Computed values

gold, ε = +1.6% along [001], all other strain components zero / PET-OMat-S (machine-learned potential) / strain-induced change in total energy: 1.891 meV per atom / applied uniaxial stress (σ > 0 for tension): 2.078 GPa
GeN8Si5 (space group Pm), ε = +3% along [010], all other strain components zero / GGA-PBE (remark: doubtful) / strain-induced change in total energy: 14.38 meV per atom
O4TiW (space group C2/m), (001) biaxial strain, ε = -1% / GGA-PBE / strain-induced change in total energy: 3.334 meV per atom / average of the two in-plane principal stresses (tension taken as positive): -4.126 GPa
Ba2ClP (space group R-3m), +1.6% axial strain in the [11-20] direction / GGA-PBEsol / strain-induced change in total energy: 1.145 meV per atom / applied uniaxial stress (σ > 0 for tension): 0.714 GPa
HZO (space group Pmmn), (001) biaxial strain, ε = -1.5% / GGA-PBEsol / strain-induced change in total energy: 9.782 meV per atom / average of the two in-plane principal stresses (tension taken as positive): -9.331 GPa
LuO3Y (space group P3m1), +1.6% axial strain in the [0001] direction / GGA-PBEsol / strain-induced change in total energy: 1.303 meV per atom / applied uniaxial stress (σ > 0 for tension): 2.243 GPa
SnSi5Ge6 (space group P3m1), +1.5% biaxial strain in the (0001) plane / GFN1-xTB (tight binding) / strain-induced change in total energy: 4.720 meV per atom / average of the two in-plane principal stresses (tension taken as positive): 2.029 GPa
MgO8W2Zn (space group P2), (001) biaxial strain, ε = +1% / PET-OMAD-S (machine-learned potential) / strain-induced change in total energy: 1.539 meV per atom / average of the two in-plane principal stresses (tension taken as positive): 2.201 GPa
Ba2CaB2O6 (space group C2/m), -3% biaxial strain in the (001) plane, other dimensions held / PET-OMAD-S (machine-learned potential) / strain-induced change in total energy: 22.14 meV per atom / average of the two in-plane principal stresses (tension taken as positive): -9.372 GPa
gallium arsenide, +3% axial strain in the [110] direction / SevenNet-0 (machine-learned potential) / strain-induced change in total energy: 4.633 meV per atom / applied uniaxial stress (σ > 0 for tension): 2.075 GPa
praseodymium nitride (space group Fm-3m), (001) biaxial strain, ε = +0.5% / SevenNet-0 (machine-learned potential) / strain-induced change in total energy: 0.657 meV per atom / average of the two in-plane principal stresses (tension taken as positive): 1.169 GPa
alpha-pentatantalum trisilicide, (001) plane strained biaxially by +1.6%, remaining dimensions unchanged / PET-OMat-S (machine-learned potential) / strain-induced change in total energy: 12.43 meV per atom / average of the two in-plane principal stresses (tension taken as positive): 7.596 GPa
Mg2O3Zn (space group P-3m1), -1% axial strain in the [0001] direction / PET-OMat-S (machine-learned potential) / strain-induced change in total energy: 0.884 meV per atom / applied uniaxial stress (σ > 0 for tension): -2.837 GPa
gamma-Si3N4 (space group Fd-3m), +1% biaxial strain in the (001) plane, other dimensions held / GGA-PBE / strain-induced change in total energy: 3.413 meV per atom / average of the two in-plane principal stresses (tension taken as positive): 6.620 GPa
sodium metaphosphate (space group R-3c), (0001) biaxial strain, ε = +1.5% / SevenNet-0 (machine-learned potential) / strain-induced change in total energy: 1.244 meV per atom / average of the two in-plane principal stresses (tension taken as positive): 0.873 GPa
Al3PAs2 (space group Imm2), -1% uniaxial strain along [010] / GFN1-xTB (tight binding) / strain-induced change in total energy: 0.603 meV per atom / applied uniaxial stress (σ > 0 for tension): -0.906 GPa
BiSb3Se3Te3 (space group R3m), +1.6% biaxial strain in the (001) plane / MACE-MPA-0+D3(BJ) (machine-learned potential) / strain-induced change in total energy: 2.802 meV per atom / average of the two in-plane principal stresses (tension taken as positive): 0.935 GPa
In3GaTe4 (space group I422), -1.6% uniaxial strain along [001] / MACE-MPA-0 (machine-learned potential) / strain-induced change in total energy: 1.221 meV per atom / applied uniaxial stress (σ > 0 for tension): -0.756 GPa
Ga2CS (space group R3m), +2% uniaxial strain along [0001], other dimensions held / GGA-PBEsol (remark: doubtful) / strain-induced change in total energy: 2.484 meV per atom
BaO8P2Sn (space group C2/m), ε = +2.4% along [001], all other strain components zero / LDA (remark: doubtful: it includes the strain energy of another functional's geometry) / strain-induced change in total energy: 6.281 meV per atom
TiPdSi2 (space group Pmc21), +1.5% biaxial strain in the (001) plane / PET-OMat-S (machine-learned potential) / strain-induced change in total energy: 3.999 meV per atom / average of the two in-plane principal stresses (tension taken as positive): 2.873 GPa
AlAs2Ga2P (space group P3m1), -1.2% axial strain in the [0001] direction / MACE-MPA-0 (machine-learned potential) / strain-induced change in total energy: 1.271 meV per atom / applied uniaxial stress (σ > 0 for tension): -1.503 GPa
Sn2GeSi (space group Pmm2), +1% biaxial strain in the (001) plane / GGA-PBE / strain-induced change in total energy: 1.525 meV per atom / average of the two in-plane principal stresses (tension taken as positive): 0.824 GPa
Cd5SSe5Zn (space group Pm), +3.6% axial strain in the [010] direction / Stillinger-Weber (force field) / strain-induced change in total energy: 8.697 meV per atom / applied uniaxial stress (σ > 0 for tension): 2.945 GPa
AlGaLi2O4 (space group C2/m), (001) plane strained biaxially by +3%, remaining dimensions unchanged / PET-MAD-S 1.6 (machine-learned potential) / strain-induced change in total energy: 14.65 meV per atom / average of the two in-plane principal stresses (tension taken as positive): 8.688 GPa
NbO10TaV2 (space group P4), +2.4% axial strain in the [001] direction / SevenNet-0 (machine-learned potential) / strain-induced change in total energy: 1.908 meV per atom / applied uniaxial stress (σ > 0 for tension): 1.710 GPa
Si2Sn (space group I4/mmm), (110) biaxial strain, ε = -2.25% / r²SCAN (remark: doubtful) / strain-induced change in total energy: 10.79 meV per atom
SnSi4 (space group R3m), -0.75% biaxial strain in the (0001) plane / r²SCAN / strain-induced change in total energy: 1.515 meV per atom / average of the two in-plane principal stresses (tension taken as positive): -1.436 GPa
silica (space group I41/amd), -2.4% axial strain in the [100] direction / GGA-PBEsol / strain-induced change in total energy: 7.149 meV per atom / applied uniaxial stress (σ > 0 for tension): -11.12 GPa
NRuW (space group P4/nmm), +2.4% axial strain in the [100] direction / GGA-PBEsol (remark: doubtful) / strain-induced change in total energy: 9.866 meV per atom
iron palladium (space group P63/mmc), [1-100], [0001] shear strain component = +1.8% / PET-OMat-S (machine-learned potential) / strain-induced change in total energy: 0.941 meV per atom / shear component of the stress tensor: 1.189 GPa
Cd2Mg5O7 (space group C2/m), (001) plane strained biaxially by -3%, remaining dimensions unchanged / GGA-PBEsol (remark: doubtful) / strain-induced change in total energy: 23.35 meV per atom